First-principles data

Ba2O5S in P2_1/c
functional: r2SCAN
calculated density: 4.54 g cm⁻³
energy relative to competing phases: 21 meV atom⁻¹
crystal binding energy relative to isolated atoms: 5.16 eV/atom

Rh5Si3 in Pbam
functional: r2SCAN
calculated density: 9.40 g cm⁻³
energy relative to competing phases: 42 meV atom⁻¹
crystal binding energy relative to isolated atoms: 5.91 eV/atom
electronic DOS g(EF): 0.51 per eV per atom
expt.: density 9.562 g/cm³ (X-ray)

CaO
functional: r2SCAN+rVV10
calculated density: 3.42 g cm⁻³
energy relative to competing phases: -979 meV atom⁻¹
crystal binding energy relative to isolated atoms: 5.81 eV/atom
expt.: density 3.32 g/cm³ (lime, cubic), cohesive energy 253.9 kcal/mol, or 5.505 eV per atom (atomization energy per formula unit)

Ca3Ga3N5 in P-1
functional: PBEsol
calculated density: 4.43 g cm⁻³
energy relative to competing phases: 37 meV atom⁻¹

Sc3Co2Si3 in Cmcm
functional: r2SCAN
calculated density: 4.50 g cm⁻³
energy relative to competing phases: 5 meV atom⁻¹
crystal binding energy relative to isolated atoms: 5.23 eV/atom
electronic DOS g(EF): 0.39 per eV per atom

Ni2MnGa in Fm-3m
functional: r2SCAN+rVV10
calculated density: 8.47 g cm⁻³
energy relative to competing phases: 11 meV atom⁻¹
crystal binding energy relative to isolated atoms: 4.47 eV/atom
electronic DOS g(EF): 0.80 per eV per atom
expt.: density 8.1 g/cm³ (cubic austenite, single crystal, composition close to stoichiometric)

BaI7Na5 in Cmcm
functional: r2SCAN+rVV10
calculated density: 4.12 g cm⁻³
energy relative to competing phases: 10 meV atom⁻¹
crystal binding energy relative to isolated atoms: 3.00 eV/atom

L13 CuPt3
functional: r2SCAN
calculated density: 18.62 g cm⁻³
energy relative to competing phases: -19 meV atom⁻¹
crystal binding energy relative to isolated atoms: 5.38 eV/atom
electronic DOS g(EF): 0.73 per eV per atom

LiInTeSe in I212121
functional: r2SCAN+rVV10
calculated density: 4.69 g cm⁻³
energy relative to competing phases: 10 meV atom⁻¹
crystal binding energy relative to isolated atoms: 3.25 eV/atom

C4Ta3Zr in Pm-3m
functional: r2SCAN
calculated density: 12.29 g cm⁻³
energy relative to competing phases: 25 meV atom⁻¹
crystal binding energy relative to isolated atoms: 8.27 eV/atom
electronic DOS g(EF): 0.28 per eV per atom

CoTe2Th3 in C2/m
functional: r2SCAN
calculated density: 9.36 g cm⁻³
energy relative to competing phases: -57 meV atom⁻¹
crystal binding energy relative to isolated atoms: 5.50 eV/atom
electronic DOS g(EF): 0.39 per eV per atom

AlC3Ti4 in P6_3/mmc
functional: r2SCAN
calculated density: 4.38 g cm⁻³
crystal binding energy relative to isolated atoms: 6.56 eV/atom
electronic DOS g(EF): 0.233 per eV per atom

NbTa2Te6 in P-31m
functional: vdW-DF3-opt2
calculated density: 8.49 g cm⁻³
energy relative to competing phases: 50 meV atom⁻¹
electronic DOS g(EF): 0.69 per eV per atom

Ba7ZnW8O32 in P1
functional: r2SCAN
calculated density: 6.30 g cm⁻³
energy relative to competing phases: 31 meV atom⁻¹
crystal binding energy relative to isolated atoms: 6.30 eV/atom

Ca2O4Ti in Pbam
functional: r2SCAN
calculated density: 3.77 g cm⁻³
energy relative to competing phases: 43 meV atom⁻¹
crystal binding energy relative to isolated atoms: 6.23 eV/atom

GaO3Si in C2/c
functional: r2SCAN
calculated density: 4.33 g cm⁻³
crystal binding energy relative to isolated atoms: 5.53 eV/atom

Gd2HfS5 in Pnma
functional: r2SCAN
calculated density: 6.59 g cm⁻³
energy relative to competing phases: -11 meV atom⁻¹
crystal binding energy relative to isolated atoms: 5.81 eV/atom

Nb6OsPd in Pm-3
functional: r2SCAN
calculated density: 10.32 g cm⁻³
energy relative to competing phases: 14 meV atom⁻¹
crystal binding energy relative to isolated atoms: 6.59 eV/atom
electronic DOS g(EF): 0.69 per eV per atom

As14CdCs4 in P2_1/c
functional: r2SCAN+rVV10
calculated density: 4.42 g cm⁻³
energy relative to competing phases: -8 meV atom⁻¹
crystal binding energy relative to isolated atoms: 2.88 eV/atom

B6CLi in Amm2
functional: r2SCAN+rVV10
calculated density: 2.35 g cm⁻³
energy relative to competing phases: -37 meV atom⁻¹
crystal binding energy relative to isolated atoms: 6.15 eV/atom

Bi3Te4 in R-3m
functional: r2SCAN+rVV10
calculated density: 7.83 g cm⁻³
energy relative to competing phases: 68 meV atom⁻¹
crystal binding energy relative to isolated atoms: 2.71 eV/atom
electronic DOS g(EF): 0.47 per eV per atom

Ag2S2SeSn in Imm2
functional: r2SCAN+rVV10
calculated density: 5.26 g cm⁻³
energy relative to competing phases: 36 meV atom⁻¹
crystal binding energy relative to isolated atoms: 3.40 eV/atom

scheelite O4SrW
functional: r2SCAN+U
calculated density: 6.33 g cm⁻³
energy relative to competing phases: -115 meV atom⁻¹
expt.: density 6.372 g/cm³ (tetragonal, X-ray)

Bi2GeTe4 in R-3m
functional: vdW-DF-cx
calculated density: 7.50 g cm⁻³
energy relative to competing phases: 4 meV atom⁻¹
expt.: density 7.512 g/cm³ (trigonal, calculated from X-ray cell)

AgCuSe4SnZn in I-4
functional: r2SCAN+rVV10
calculated density: 5.73 g cm⁻³
energy relative to competing phases: 20 meV atom⁻¹
crystal binding energy relative to isolated atoms: 3.32 eV/atom

GeLi2O5V in P4/nmm
functional: r2SCAN
calculated density: 3.78 g cm⁻³
energy relative to competing phases: 6 meV atom⁻¹
crystal binding energy relative to isolated atoms: 5.19 eV/atom

O11Pr2Te4 in C2/c
functional: HSE06
calculated density: 5.93 g cm⁻³
energy relative to competing phases: -13 meV atom⁻¹

NbO32Si7Zr8 in I-4
functional: r2SCAN
calculated density: 5.26 g cm⁻³
energy relative to competing phases: 86 meV atom⁻¹
crystal binding energy relative to isolated atoms: 6.97 eV/atom

K3O8ScV2 in P-3m1
functional: r2SCAN
calculated density: 3.06 g cm⁻³
energy relative to competing phases: -32 meV atom⁻¹
crystal binding energy relative to isolated atoms: 5.55 eV/atom

Al8CuO32W7 in C2
functional: r2SCAN+U
calculated density: 7.20 g cm⁻³
energy relative to competing phases: 53 meV atom⁻¹

Cu30HSi2 in P4/mmm, spin polarisation off
functional: r2SCAN
calculated density: 8.81 g cm⁻³
crystal binding energy relative to isolated atoms: 3.90 eV/atom
electronic DOS g(EF): 0.286 per eV per atom

BeCd4Te5 in I-4
functional: r2SCAN
calculated density: 5.65 g cm⁻³
energy relative to competing phases: 14 meV atom⁻¹
crystal binding energy relative to isolated atoms: 2.48 eV/atom